Relaxed structures from a DFT study of the etch step (*O)3SiF + HF(g) + NH3(g) → (*O)2SiF2 + *OH + NH3(g) (HF breaking the Si-O back bond, with NH3 as the proton's relay) on amorphous SiO2 with 1.4 free OH per nm²

They can include metastable forms, forms that only their symmetry keeps from distorting, and reference structures, such as a clean host or a free molecule. Many lattices were held, and may come from another functional. Learned potentials proposed many of the starting structures, and made any amorphous part.

A slab (2 F, 11 H, 1 N, 57 O and 29 Si atoms), relaxed in r2SCAN+rVV10 with the first 34 atoms held:
100
Lattice="12.0481 0 0 -0.1842 12.0409 0 0 0 25" pbc="T T F"
H 6.495 8.504 6
H 1.397 2.37 6.221
H 5.891 4.253 6.189
H 11.44 11.547 6.235
O 0.269 11.591 6.618
O 0.771 2.226 6.933
O 8.161 3.645 7.092
H 10.633 4.226 7.212
Si 6.606 3.958 7.436
Si 6.571 8.685 7.449
Si 0.771 0.764 7.654
O 7.192 10.182 7.744
H 2.94 4.14 7.884
Si 9.444 3.98 8.027
O 5.941 2.668 8.148
O 7.549 7.546 8.092
O 5.076 8.57 8.086
O 2.237 0.405 8.21
O 6.488 5.182 8.481
O 9.145 0.083 8.704
O 11.695 0.874 8.784
O 9.067 5.368 8.81
O 3.884 10.753 8.875
O 9.703 2.679 8.951
Si 7.654 6.183 8.968
Si 7.948 10.878 9.001
Si 3.326 0.06 9.347
Si 10.2 1.178 9.301
Si 4.285 9.267 9.312
O 8.806 9.659 9.647
O 2.968 8.441 9.835
O 6.863 11.426 10.101
O 5.329 9.28 10.562
O 2.308 11.819 10.685
Si 2.969 4.29 9.357
O 3.041 5.884 9.514
Si 5.338 2.507 9.636
O 4.48 1.144 9.65
O 4.33 3.7 10.005
O 1.739 3.641 10.222
O 7.382 6.419 10.542
Si 2.868 7.039 10.6
O 6.571 2.62 10.677
O 10.452 1.076 10.873
O 1.414 6.813 11.29
Si 9.121 9.504 11.268
O 9.138 3.217 11.542
O 4.112 7.099 11.648
O 10.548 10.141 11.702
Si 7.071 11.594 11.682
Si 7.71 2.499 11.795
Si 1.347 3.319 11.776
O 9.029 7.979 11.773
O 8.098 0.916 11.905
Si 10.431 2.293 11.938
O 11.791 3.149 11.898
Si 5.065 8.399 11.945
Si 7.75 6.988 12.019
O 7.978 10.328 12.08
Si 2.036 0.289 12.165
O 2.08 1.932 12.245
O 6.467 7.869 12.516
O 0.325 11.891 12.506
O 5.785 11.859 12.646
O 1.747 4.63 12.701
Si 1.211 6.186 12.77
O 4.287 9.359 12.983
Si 11.355 10.719 12.988
O 8.099 5.853 13.088
O 7.201 2.933 13.242
O 10.21 1.542 13.34
O 2.843 11.64 13.257
O 11.758 6.201 13.386
O 0.253 9.515 13.532
O 1.991 7.288 13.712
Si 3.623 10.417 14.003
O 10.266 11.268 14.128
Si 9.322 0.444 14.185
F 9.633 4.27 14.161
O 7.697 11.639 14.316
Si 6.081 12.038 14.277
Si 1.251 8.584 14.415
Si 8.509 5.433 14.645
Si 7.481 2.581 14.804
O 2.493 9.568 14.88
O 4.864 11.102 14.873
O 6.242 1.471 15.015
Si 11.405 6.459 14.971
O 9.834 6.371 15.249
O 8.816 1.648 15.267
F 7.46 6.397 15.42
O 0.191 7.823 15.435
O 7.684 4.033 15.481
O 0.022 5.239 15.891
H 0.972 5.278 16.034
H 9.919 2.703 16.068
H 10.969 4.049 16.392
N 10.21 3.431 16.764
H 9.358 3.985 16.893
H 10.49 3.006 17.642

A slab (2 F, 11 H, 1 N, 57 O and 29 Si atoms), relaxed in r2SCAN+rVV10 with the first 34 atoms held:
100
Lattice="12.0481 0 0 -0.1842 12.0409 0 0 0 25" pbc="T T F"
H 6.495 8.504 6
H 1.397 2.37 6.221
H 5.891 4.253 6.189
H 11.44 11.547 6.235
O 0.269 11.591 6.618
O 0.771 2.226 6.933
O 8.161 3.645 7.092
H 10.633 4.226 7.212
Si 6.606 3.958 7.436
Si 6.571 8.685 7.449
Si 0.771 0.764 7.654
O 7.192 10.182 7.744
H 2.94 4.14 7.884
Si 9.444 3.98 8.027
O 5.941 2.668 8.148
O 7.549 7.546 8.092
O 5.076 8.57 8.086
O 2.237 0.405 8.21
O 6.488 5.182 8.481
O 9.145 0.083 8.704
O 11.695 0.874 8.784
O 9.067 5.368 8.81
O 3.884 10.753 8.875
O 9.703 2.679 8.951
Si 7.654 6.183 8.968
Si 7.948 10.878 9.001
Si 3.326 0.06 9.347
Si 10.2 1.178 9.301
Si 4.285 9.267 9.312
O 8.806 9.659 9.647
O 2.968 8.441 9.835
O 6.863 11.426 10.101
O 5.329 9.28 10.562
O 2.308 11.819 10.685
Si 2.93 4.264 9.358
O 2.94 5.864 9.495
O 4.483 1.151 9.656
Si 5.344 2.522 9.664
O 4.314 3.714 9.994
O 1.712 3.581 10.226
O 7.357 6.449 10.531
Si 2.857 7.023 10.588
O 6.516 2.66 10.797
O 10.341 1.038 10.882
Si 9.228 9.536 11.226
O 1.438 6.815 11.356
O 4.172 7.02 11.556
O 10.678 10.101 11.639
O 9.068 3.172 11.719
O 9.071 8.01 11.714
Si 7.079 11.537 11.68
Si 1.316 3.255 11.785
O 11.754 3.047 11.922
Si 7.746 7.108 11.946
Si 5.028 8.371 11.907
Si 10.371 2.206 12.006
Si 7.599 2.518 12.002
O 8.143 10.395 12.045
O 7.917 0.918 12.083
Si 2.071 0.254 12.191
O 2.087 1.896 12.267
O 6.47 7.95 12.502
O 5.779 11.477 12.629
O 0.37 11.844 12.556
O 1.731 4.573 12.689
Si 1.256 6.137 12.824
O 4.101 9.219 12.902
Si 11.407 10.651 12.993
O 8.123 6.005 13.055
O 2.897 11.595 13.268
O 10.18 1.398 13.374
O 7.149 2.961 13.485
O 11.822 6.139 13.497
O 0.295 9.419 13.497
O 2.044 7.227 13.767
Si 3.601 10.304 13.986
O 10.281 11.134 14.113
Si 9.285 0.28 14.216
Si 6.102 11.659 14.248
O 7.719 11.343 14.349
Si 1.301 8.544 14.428
Si 8.645 5.855 14.56
F 9.234 4.398 14.709
O 6.081 1.092 14.857
O 2.486 9.542 14.92
O 4.907 10.737 14.873
Si 7.253 2.233 14.974
Si 11.424 6.576 15.032
O 9.833 6.872 14.976
O 8.682 1.43 15.255
O 0.28 7.855 15.51
F 7.466 6.078 15.565
O 11.639 5.372 16.106
O 6.961 3.257 16.151
H 0.451 5.312 16.528
H 7.748 3.497 16.731
H 9.908 4.305 17.233
H 9.629 2.706 17.258
N 9.249 3.601 17.554
H 9.247 3.614 18.567

A slab (2 F, 11 H, 1 N, 57 O and 29 Si atoms), relaxed in r2SCAN+rVV10 with the first 34 atoms held:
100
Lattice="12.0481 0 0 -0.1842 12.0409 0 0 0 25" pbc="T T F"
H 6.495 8.504 6
H 1.397 2.37 6.221
H 5.891 4.253 6.189
H 11.44 11.547 6.235
O 0.269 11.591 6.618
O 0.771 2.226 6.933
O 8.161 3.645 7.092
H 10.633 4.226 7.212
Si 6.606 3.958 7.436
Si 6.571 8.685 7.449
Si 0.771 0.764 7.654
O 7.192 10.182 7.744
H 2.94 4.14 7.884
Si 9.444 3.98 8.027
O 5.941 2.668 8.148
O 7.549 7.546 8.092
O 5.076 8.57 8.086
O 2.237 0.405 8.21
O 6.488 5.182 8.481
O 9.145 0.083 8.704
O 11.695 0.874 8.784
O 9.067 5.368 8.81
O 3.884 10.753 8.875
O 9.703 2.679 8.951
Si 7.654 6.183 8.968
Si 7.948 10.878 9.001
Si 3.326 0.06 9.347
Si 10.2 1.178 9.301
Si 4.285 9.267 9.312
O 8.806 9.659 9.647
O 2.968 8.441 9.835
O 6.863 11.426 10.101
O 5.329 9.28 10.562
O 2.308 11.819 10.685
Si 2.976 4.292 9.356
O 3.086 5.886 9.51
O 4.489 1.137 9.649
Si 5.337 2.504 9.632
O 4.333 3.694 10.008
O 1.742 3.654 10.211
O 6.591 2.64 10.646
O 7.4 6.398 10.557
Si 2.869 7.037 10.593
O 10.452 1.074 10.873
O 1.404 6.802 11.245
Si 9.109 9.529 11.277
O 9.166 3.248 11.535
O 4.095 7.118 11.665
O 10.524 10.171 11.718
Si 7.062 11.619 11.682
Si 7.734 2.516 11.753
Si 1.369 3.325 11.776
O 9.017 7.998 11.789
O 8.106 0.935 11.872
Si 10.458 2.303 11.919
O 11.806 3.162 11.863
Si 7.738 7.016 12.015
Si 5.044 8.419 11.955
O 7.951 10.337 12.087
Si 2.026 0.303 12.16
O 2.108 1.938 12.207
O 6.45 7.867 12.521
O 0.305 11.926 12.486
O 5.777 11.92 12.636
O 1.784 4.644 12.67
Si 1.2 6.177 12.729
O 4.305 9.387 13.009
Si 11.337 10.768 12.998
O 7.22 2.982 13.19
O 8.072 5.904 13.159
O 10.18 1.612 13.337
O 11.723 6.132 13.291
O 2.811 11.634 13.255
O 0.217 9.568 13.561
O 1.928 7.316 13.662
Si 3.594 10.431 14.021
O 10.246 11.332 14.129
Si 9.313 0.511 14.2
Si 6.24 0.074 14.27
O 7.676 11.714 14.31
Si 1.187 8.577 14.411
Si 7.523 2.639 14.745
Si 8.323 5.66 14.75
F 0.674 2.775 14.83
Si 11.457 6.314 14.909
O 2.459 9.552 14.87
O 4.838 11.172 14.863
O 6.244 1.576 14.981
O 9.847 6.093 15.127
O 8.804 1.724 15.262
O 7.866 4.157 15.284
H 0.468 4.36 15.299
O 0.07 7.778 15.353
H 0.054 2.546 15.649
F 7.386 6.64 15.555
O 0.207 5.194 15.752
H 10.286 2.37 16.47
N 11.247 2.529 16.771
H 11.315 3.476 17.136
H 11.477 1.876 17.51

A slab (2 F, 11 H, 1 N, 57 O and 29 Si atoms), relaxed in r2SCAN+rVV10 with the first 34 atoms held:
100
Lattice="12.0481 0 0 -0.1842 12.0409 0 0 0 25" pbc="T T F"
H 6.495 8.504 6
H 1.397 2.37 6.221
H 5.891 4.253 6.189
H 11.44 11.547 6.235
O 0.269 11.591 6.618
O 0.771 2.226 6.933
O 8.161 3.645 7.092
H 10.633 4.226 7.212
Si 6.606 3.958 7.436
Si 6.571 8.685 7.449
Si 0.771 0.764 7.654
O 7.192 10.182 7.744
H 2.94 4.14 7.884
Si 9.444 3.98 8.027
O 5.941 2.668 8.148
O 7.549 7.546 8.092
O 5.076 8.57 8.086
O 2.237 0.405 8.21
O 6.488 5.182 8.481
O 9.145 0.083 8.704
O 11.695 0.874 8.784
O 9.067 5.368 8.81
O 3.884 10.753 8.875
O 9.703 2.679 8.951
Si 7.654 6.183 8.968
Si 7.948 10.878 9.001
Si 3.326 0.06 9.347
Si 10.2 1.178 9.301
Si 4.285 9.267 9.312
O 8.806 9.659 9.647
O 2.968 8.441 9.835
O 6.863 11.426 10.101
O 5.329 9.28 10.562
O 2.308 11.819 10.685
Si 2.983 4.294 9.354
O 3.073 5.886 9.519
Si 5.341 2.504 9.634
O 4.485 1.141 9.651
O 4.34 3.699 10.009
O 1.75 3.634 10.2
O 6.598 2.628 10.645
O 7.394 6.4 10.554
Si 2.863 7.04 10.603
O 10.458 1.075 10.872
O 1.405 6.797 11.268
Si 9.108 9.523 11.276
O 9.168 3.244 11.543
O 4.097 7.119 11.665
O 10.526 10.166 11.712
Si 7.066 11.617 11.684
Si 7.735 2.511 11.759
Si 1.375 3.325 11.762
O 9.015 7.993 11.786
O 8.119 0.931 11.881
Si 10.46 2.3 11.921
O 11.813 3.159 11.874
Si 7.733 7.013 12.014
Si 5.044 8.42 11.957
O 7.953 10.334 12.086
Si 2.027 0.295 12.161
O 2.094 1.935 12.232
O 6.45 7.873 12.52
O 0.305 11.92 12.486
O 5.783 11.923 12.637
O 1.79 4.63 12.668
Si 1.204 6.168 12.756
O 4.3 9.39 13.006
Si 11.337 10.757 12.995
O 8.055 5.893 13.147
O 7.213 2.977 13.19
O 10.216 1.606 13.344
O 11.733 6.118 13.323
O 2.813 11.639 13.26
O 0.224 9.561 13.55
O 1.938 7.309 13.68
Si 3.595 10.43 14.026
O 10.248 11.328 14.124
Si 9.315 0.511 14.198
Si 6.246 0.073 14.275
O 7.682 11.71 14.311
Si 1.187 8.573 14.418
Si 7.524 2.643 14.749
Si 8.295 5.671 14.747
Si 11.425 6.321 14.931
O 2.455 9.56 14.873
O 4.84 11.173 14.862
O 6.248 1.574 14.984
O 9.805 6.149 15.113
O 8.812 1.732 15.245
O 7.855 4.163 15.278
O 0.065 7.786 15.354
F 7.327 6.642 15.523
O 0.135 5.135 15.699
H -0.027 2.496 15.896
H 10.511 2.197 16.445
N 11.484 2.277 16.731
H 0.052 5 16.674
H 11.797 1.382 17.091
H 11.675 3.403 17.624
F 11.841 4.296 18.112

A slab (2 F, 11 H, 1 N, 57 O and 29 Si atoms), relaxed in r2SCAN+rVV10 with the first 34 atoms held:
100
Lattice="12.0481 0 0 -0.1842 12.0409 0 0 0 25" pbc="T T F"
H 6.495 8.504 6
H 1.397 2.37 6.221
H 5.891 4.253 6.189
H 11.44 11.547 6.235
O 0.269 11.591 6.618
O 0.771 2.226 6.933
O 8.161 3.645 7.092
H 10.633 4.226 7.212
Si 6.606 3.958 7.436
Si 6.571 8.685 7.449
Si 0.771 0.764 7.654
O 7.192 10.182 7.744
H 2.94 4.14 7.884
Si 9.444 3.98 8.027
O 5.941 2.668 8.148
O 7.549 7.546 8.092
O 5.076 8.57 8.086
O 2.237 0.405 8.21
O 6.488 5.182 8.481
O 9.145 0.083 8.704
O 11.695 0.874 8.784
O 9.067 5.368 8.81
O 3.884 10.753 8.875
O 9.703 2.679 8.951
Si 7.654 6.183 8.968
Si 7.948 10.878 9.001
Si 3.326 0.06 9.347
Si 10.2 1.178 9.301
Si 4.285 9.267 9.312
O 8.806 9.659 9.647
O 2.968 8.441 9.835
O 6.863 11.426 10.101
O 5.329 9.28 10.562
O 2.308 11.819 10.685
Si 2.979 4.291 9.354
O 3.065 5.884 9.521
Si 5.342 2.506 9.635
O 4.486 1.141 9.652
O 4.337 3.699 10.007
O 1.746 3.629 10.197
O 6.597 2.645 10.645
O 7.395 6.402 10.556
Si 2.863 7.04 10.603
O 10.46 1.074 10.87
O 1.408 6.803 11.279
Si 9.11 9.528 11.278
O 9.174 3.246 11.547
O 4.097 7.119 11.665
O 10.526 10.168 11.722
Si 7.068 11.622 11.683
Si 7.737 2.519 11.759
Si 1.378 3.317 11.762
O 9.015 7.996 11.789
O 8.112 0.939 11.867
Si 10.463 2.295 11.924
O 11.817 3.155 11.877
Si 7.73 7.021 12.013
Si 5.042 8.423 11.955
O 7.955 10.339 12.087
Si 2.029 0.293 12.163
O 2.103 1.931 12.228
O 6.449 7.879 12.522
O 0.309 11.918 12.493
O 5.788 11.918 12.643
O 1.81 4.624 12.661
Si 1.221 6.155 12.759
O 4.299 9.387 13.009
Si 11.336 10.762 13.006
O 7.217 2.985 13.191
O 8.039 5.907 13.158
O 10.215 1.586 13.334
O 11.754 6.082 13.336
O 2.816 11.635 13.26
O 0.225 9.558 13.554
O 1.937 7.299 13.695
Si 3.601 10.432 14.028
O 10.254 11.321 14.146
Si 9.329 0.518 14.226
Si 6.256 0.073 14.278
O 7.692 11.709 14.319
Si 1.191 8.574 14.415
Si 7.533 2.641 14.749
Si 8.301 5.663 14.746
Si 11.437 6.301 14.931
O 2.461 9.553 14.874
O 4.848 11.168 14.865
O 6.251 1.575 14.981
O 9.811 6.159 15.102
O 8.816 1.743 15.243
O 7.841 4.172 15.279
O 0.053 7.79 15.353
F 7.387 6.656 15.577
O 0.115 5.146 15.773
H -0.059 5.189 16.739
H 10.498 8.335 17.072
H 9.073 7.562 17.309
N 9.968 7.78 17.739
H 10.747 6.561 18.051
F 11.313 5.728 18.214
H 9.795 8.351 18.559

A slab (2 F, 11 H, 1 N, 57 O and 29 Si atoms), relaxed in r2SCAN+rVV10 with the first 34 atoms held:
100
Lattice="12.0481 0 0 -0.1842 12.0409 0 0 0 25" pbc="T T F"
H 6.495 8.504 6
H 1.397 2.37 6.221
H 5.891 4.253 6.189
H 11.44 11.547 6.235
O 0.269 11.591 6.618
O 0.771 2.226 6.933
O 8.161 3.645 7.092
H 10.633 4.226 7.212
Si 6.606 3.958 7.436
Si 6.571 8.685 7.449
Si 0.771 0.764 7.654
O 7.192 10.182 7.744
H 2.94 4.14 7.884
Si 9.444 3.98 8.027
O 5.941 2.668 8.148
O 7.549 7.546 8.092
O 5.076 8.57 8.086
O 2.237 0.405 8.21
O 6.488 5.182 8.481
O 9.145 0.083 8.704
O 11.695 0.874 8.784
O 9.067 5.368 8.81
O 3.884 10.753 8.875
O 9.703 2.679 8.951
Si 7.654 6.183 8.968
Si 7.948 10.878 9.001
Si 3.326 0.06 9.347
Si 10.2 1.178 9.301
Si 4.285 9.267 9.312
O 8.806 9.659 9.647
O 2.968 8.441 9.835
O 6.863 11.426 10.101
O 5.329 9.28 10.562
O 2.308 11.819 10.685
Si 2.988 4.276 9.367
O 3.056 5.871 9.544
Si 5.359 2.496 9.632
O 4.489 1.139 9.659
O 4.35 3.688 10.02
O 1.754 3.618 10.224
O 7.382 6.42 10.547
O 6.679 2.625 10.553
Si 2.874 7.041 10.612
O 10.409 1.036 10.884
Si 9.184 9.52 11.237
O 1.426 6.806 11.316
O 10.679 10.051 11.502
O 9.205 3.185 11.737
O 4.112 7.118 11.668
Si 7.124 11.608 11.691
Si 7.712 2.538 11.773
Si 1.365 3.276 11.775
O 9.041 7.997 11.77
O 11.817 3.065 11.917
O 8.068 0.969 11.965
Si 10.471 2.166 12.041
Si 7.739 7.056 11.987
Si 5.05 8.432 11.955
O 8.088 10.38 12.072
Si 2.047 0.272 12.168
O 2.12 1.914 12.262
O 6.468 7.916 12.516
O 0.337 11.872 12.459
O 1.753 4.591 12.702
O 5.851 11.775 12.685
Si 1.212 6.138 12.777
Si 11.363 10.662 12.852
O 4.282 9.364 13.016
O 6.976 3.136 13.06
O 8.055 5.938 13.119
O 2.845 11.635 13.27
O 11.73 6.099 13.353
O 0.315 9.469 13.374
O 10.419 1.436 13.469
O 1.951 7.219 13.772
O 10.179 11.082 13.857
Si 3.626 10.431 14.037
Si 6.309 0.016 14.309
Si 1.218 8.578 14.363
Si 9.456 0.384 14.458
O 7.72 11.687 14.502
Si 7.353 2.733 14.588
Si 8.223 5.712 14.71
O 6.168 1.581 14.863
Si 11.36 6.425 14.915
O 2.465 9.547 14.871
O 4.863 11.137 14.899
O 8.702 1.961 14.958
H 11.523 2.346 15.107
O 9.784 6.069 15.11
O 7.652 4.256 15.21
O 0.039 7.854 15.324
F 7.367 6.776 15.498
H 10.021 2.697 15.631
F 10.139 0.293 15.927
N 11.045 2.778 15.902
O 0.023 5.328 15.931
H 11.388 3.744 16.042
H 0.887 5.589 16.262
H 11.188 2.187 16.716

A slab (2 F, 8 H, 57 O and 29 Si atoms), relaxed in r2SCAN+rVV10 with the first 34 atoms held:
96
Lattice="12.0481 0 0 -0.1842 12.0409 0 0 0 25" pbc="T T F"
H 6.495 8.504 6
H 1.397 2.37 6.221
H 5.891 4.253 6.189
H 11.44 11.547 6.235
O 0.269 11.591 6.618
O 0.771 2.226 6.933
O 8.161 3.645 7.092
H 10.633 4.226 7.212
Si 6.606 3.958 7.436
Si 6.571 8.685 7.449
Si 0.771 0.764 7.654
O 7.192 10.182 7.744
H 2.94 4.14 7.884
Si 9.444 3.98 8.027
O 5.941 2.668 8.148
O 7.549 7.546 8.092
O 5.076 8.57 8.086
O 2.237 0.405 8.21
O 6.488 5.182 8.481
O 9.145 0.083 8.704
O 11.695 0.874 8.784
O 9.067 5.368 8.81
O 3.884 10.753 8.875
O 9.703 2.679 8.951
Si 7.654 6.183 8.968
Si 7.948 10.878 9.001
Si 3.326 0.06 9.347
Si 10.2 1.178 9.301
Si 4.285 9.267 9.312
O 8.806 9.659 9.647
O 2.968 8.441 9.835
O 6.863 11.426 10.101
O 5.329 9.28 10.562
O 2.308 11.819 10.685
Si 2.924 4.263 9.359
O 2.938 5.864 9.49
O 4.484 1.151 9.654
Si 5.34 2.524 9.661
O 4.309 3.714 9.993
O 1.708 3.579 10.225
O 7.361 6.45 10.532
Si 2.858 7.021 10.585
O 6.516 2.669 10.788
O 10.329 1.036 10.883
Si 9.238 9.543 11.225
O 1.439 6.816 11.349
O 4.178 7.014 11.548
O 10.688 10.102 11.636
O 9.065 3.17 11.723
O 9.071 8.018 11.718
Si 7.079 11.536 11.68
Si 1.312 3.253 11.786
O 11.75 3.04 11.92
Si 7.75 7.114 11.943
Si 5.026 8.368 11.905
Si 10.367 2.201 12.012
Si 7.591 2.527 11.997
O 8.162 10.414 12.043
O 7.888 0.926 12.101
Si 2.071 0.252 12.194
O 2.089 1.895 12.263
O 6.47 7.948 12.503
O 5.781 11.439 12.627
O 0.369 11.847 12.558
O 1.723 4.574 12.684
Si 1.246 6.138 12.816
O 4.091 9.207 12.9
O 8.132 6.003 13.048
Si 11.406 10.655 12.997
O 2.898 11.586 13.266
O 10.171 1.391 13.375
O 7.125 2.992 13.475
O 11.803 6.156 13.466
O 0.294 9.423 13.498
O 2.032 7.223 13.767
Si 3.595 10.292 13.987
O 10.274 11.133 14.113
Si 9.274 0.279 14.222
Si 6.102 11.625 14.245
Si 1.291 8.541 14.431
O 7.718 11.323 14.361
Si 8.708 5.787 14.52
F 9.29 4.328 14.63
O 6.06 1.067 14.824
Si 7.213 2.218 14.939
O 2.481 9.532 14.922
O 4.906 10.71 14.873
Si 11.45 6.55 15.026
O 9.845 6.821 14.99
O 8.636 1.443 15.225
F 7.505 5.873 15.547
O 0.266 7.855 15.508
O 11.754 5.312 16.02
O 6.827 3.193 16.146
H 6.947 4.145 16.085
H 0.392 5.424 16.681

A slab (2 F, 8 H, 57 O and 29 Si atoms), relaxed in r2SCAN+rVV10 with the first 34 atoms held:
96
Lattice="12.0481 0 0 -0.1842 12.0409 0 0 0 25" pbc="T T F"
H 6.495 8.504 6
H 1.397 2.37 6.221
H 5.891 4.253 6.189
H 11.44 11.547 6.235
O 0.269 11.591 6.618
O 0.771 2.226 6.933
O 8.161 3.645 7.092
H 10.633 4.226 7.212
Si 6.606 3.958 7.436
Si 6.571 8.685 7.449
Si 0.771 0.764 7.654
O 7.192 10.182 7.744
H 2.94 4.14 7.884
Si 9.444 3.98 8.027
O 5.941 2.668 8.148
O 7.549 7.546 8.092
O 5.076 8.57 8.086
O 2.237 0.405 8.21
O 6.488 5.182 8.481
O 9.145 0.083 8.704
O 11.695 0.874 8.784
O 9.067 5.368 8.81
O 3.884 10.753 8.875
O 9.703 2.679 8.951
Si 7.654 6.183 8.968
Si 7.948 10.878 9.001
Si 3.326 0.06 9.347
Si 10.2 1.178 9.301
Si 4.285 9.267 9.312
O 8.806 9.659 9.647
O 2.968 8.441 9.835
O 6.863 11.426 10.101
O 5.329 9.28 10.562
O 2.308 11.819 10.685
Si 2.923 4.264 9.358
O 2.935 5.864 9.49
O 4.484 1.151 9.654
Si 5.34 2.525 9.661
O 4.308 3.715 9.993
O 1.707 3.579 10.225
O 7.363 6.45 10.533
Si 2.858 7.021 10.585
O 6.517 2.673 10.787
O 10.327 1.035 10.883
Si 9.241 9.545 11.225
O 1.44 6.816 11.352
O 4.18 7.014 11.546
O 10.693 10.099 11.636
O 9.065 3.17 11.726
O 9.07 8.021 11.719
Si 7.08 11.537 11.68
Si 1.312 3.252 11.786
O 11.75 3.038 11.92
Si 7.752 7.113 11.945
Si 5.027 8.368 11.904
Si 10.367 2.199 12.012
Si 7.59 2.53 11.997
O 8.172 10.424 12.042
O 7.884 0.929 12.101
Si 2.073 0.251 12.194
O 2.09 1.894 12.264
O 6.471 7.947 12.503
O 5.785 11.432 12.628
O 0.372 11.845 12.56
O 1.723 4.573 12.684
Si 1.25 6.138 12.818
O 4.091 9.206 12.9
Si 11.408 10.652 12.999
O 8.136 6.004 13.051
O 2.901 11.586 13.266
O 10.173 1.385 13.373
O 7.123 2.993 13.476
O 11.809 6.154 13.474
O 0.295 9.419 13.5
O 2.037 7.221 13.769
Si 3.597 10.292 13.987
O 10.277 11.13 14.115
Si 9.276 0.275 14.222
Si 6.104 11.622 14.246
Si 1.296 8.54 14.432
O 7.721 11.32 14.364
Si 8.705 5.796 14.528
F 9.275 4.333 14.655
O 6.062 1.066 14.819
Si 7.214 2.217 14.938
O 2.484 9.533 14.923
O 4.908 10.709 14.875
Si 11.453 6.551 15.033
O 9.848 6.824 14.993
O 8.638 1.443 15.223
F 7.499 5.901 15.549
O 0.273 7.854 15.512
O 11.737 5.322 16.042
O 6.826 3.189 16.147
H 6.934 4.141 16.08
H 0.447 5.381 16.626
